{"compound": "Ta3Ag2", "system": "(110) film, about 7 Å thick, with Au for the outermost Ag", "method": "DFT-PBEsol", "average distance from each atom to its closest neighbor [Å]": 2.760, "thickness excluding van der Waals radii [Å]": 4.744, "separation between a replacement atom and the closest atom in the rest of the thin film [Å]": 2.797}
{"compound": "Sr2SbBr", "space_group": "I41/amd, tetragonal", "system": "(100) slab, 9.7 Å thick film", "method": "hybrid DFT (HSE06)", "average distance from each atom to its closest neighbor [Å]": 3.215, "distance between the top and bottom atomic planes of the slab [Å]": 6.698, "closest atom–atom distance [Å]": 3.155}
{"compound": "HfCu2In", "system": "(110) film, about 9 Å thick, with Co for the outermost Cu", "method": "DFT-PBEsol", "average distance from each atom to its closest neighbor [Å]": 2.574, "thickness excluding van der Waals radii [Å]": 7.144, "separation between a replacement atom and the closest atom in the rest of the thin film [Å]": 2.448}
{"compound": "Sc2GeTe4", "space_group": "P-1", "system": "(001) surface, 6.4 Å film", "method": "DFT (r2SCAN)", "average distance from each atom to its closest neighbor [Å]": 2.793, "distance between the top and bottom atomic planes of the slab [Å]": 4.502, "closest atom–atom distance [Å]": 2.724}
{"compound": "Ru2CoNi", "space_group": "P-6m2, hexagonal", "system": "(11-20) slab, 7.8 Å thick film", "method": "DFT-PBEsol", "average distance from each atom to its closest neighbor [Å]": 2.448, "distance between the top and bottom atomic planes of the slab [Å]": 6.392, "closest atom–atom distance [Å]": 2.417}
{"compound": "Ba2Ag", "system": "(100) film, approximately 12 Å thick, with Zn on the outermost Ag sites", "method": "DFT-PBEsol", "average distance from each atom to its closest neighbor [Å]": 3.382, "thickness excluding van der Waals radii [Å]": 10.14, "separation between a replacement atom and the closest atom in the rest of the thin film [Å]": 3.344}
{"compound": "Pt2AuZn3", "space_group": "P4/mmm, tetragonal", "system": "(110) slab, 6.0 Å thick film", "method": "DFT (r2SCAN)", "average distance from each atom to its closest neighbor [Å]": 2.636, "distance between the top and bottom atomic planes of the slab [Å]": 4.275, "closest atom–atom distance [Å]": 2.561}
{"compound": "ordered Ba0.5Ca0.5As", "space_group": "P-6m2, hexagonal", "system": "(11-20) slab, 14.2 Å thick film", "method": "DFT (r2SCAN)", "average distance from each atom to its closest neighbor [Å]": 2.822, "distance between the top and bottom atomic planes of the slab [Å]": 12.08}
{"compound": "SnGe4Se2Te3", "space_group": "R3m, rhombohedral", "system": "(11-20) slab, 6.2 Å thick film", "method": "hybrid DFT (HSE06)", "remark": "doubtful: the cell's symmetry or starting geometry may have kept it from a lower structure", "average distance from each atom to its closest neighbor [Å]": 2.603, "distance between the top and bottom atomic planes of the slab [Å]": 4.215, "closest atom–atom distance [Å]": 2.315}
{"compound": "Ag2AuVS4", "space_group": "I-42m, tetragonal", "system": "(100) slab, 5.5 Å thick film", "method": "DFT-PBEsol", "average distance from each atom to its closest neighbor [Å]": 2.232, "distance between the top and bottom atomic planes of the slab [Å]": 6.144, "closest atom–atom distance [Å]": 2.113}
{"compound": "Heusler TiRu2Si", "system": "(110) slab, 6.3 Å thick film", "method": "DFT (r2SCAN)", "average distance from each atom to its closest neighbor [Å]": 2.524, "distance between the top and bottom atomic planes of the slab [Å]": 4.296, "closest atom–atom distance [Å]": 2.472}
{"compound": "TaRuCo", "space_group": "P63/mmc, hexagonal", "system": "(10-10) slab, 3.6 Å thick film", "method": "DFT-PBEsol", "average distance from each atom to its closest neighbor [Å]": 2.326, "distance between the top and bottom atomic planes of the slab [Å]": 2.398, "closest atom–atom distance [Å]": 2.175}